Within HSE06+D3(BJ), V_S + F near the interface of amorphous SiO2 on single-layer MoS2 (1.5 Å from interface 1, on the MoS2 monolayer side) (remark: one site in one model; not checked against measurements) is found to have a ΔE_rxn for passivation against F2 molecules at a mid-gap E_F of monolayer MoS2 (negative exothermic) of -3.51 eV and a passivation reaction energy (negative if exothermic) from HF, releasing 1/2 H2 (Fermi level at mid-gap of monolayer MoS2) of -0.61 eV.
Within r²SCAN, an F-containing As vacancy near the interface of Al2O3 on an As-terminated GaAs(001) surface (0.7 Å deep in GaAs, interface 1, top As-terminated GaAs(001)/Al2O3 interface) (remark: one site in one model; includes a wider rearrangement of the stack; the defect moves or rebonds away from this site; its depth differs with its charge; not checked against measurements) is found to have a reaction energy ΔE of passivation by atom exchange with F2 molecules, for a Fermi level in the middle of the GaAs band gap (ΔE < 0 if exothermic) of -5.56 eV and a ΔE_r of passivation by HF releasing 1/2 H2 (ΔE_r < 0 exothermic), E_F = midgap of GaAs of -2.74 eV.
Within HISS, O vacancy with 2 added F atoms near the amorphous Hf0.5Zr0.5O2/amorphous SiO2 interface (in the amorphous Hf0.5Zr0.5O2, 1.2 Å away from interface 1) (remark: one site in one model; a nearby site is lower; a lower state of another sort isn't counted; a lower structure may be missing; includes a wider rearrangement of the stack; not checked against measurements) is found to have an energy change on passivation, atoms exchanged with F2 molecules, Fermi level at midgap of amorphous Hf0.5Zr0.5O2 (negative if exothermic) of -8.17 eV and a passivation reaction energy (negative if exothermic) from 2 HF, releasing H2, Fermi level at mid-gap of amorphous Hf0.5Zr0.5O2 of -2.09 eV.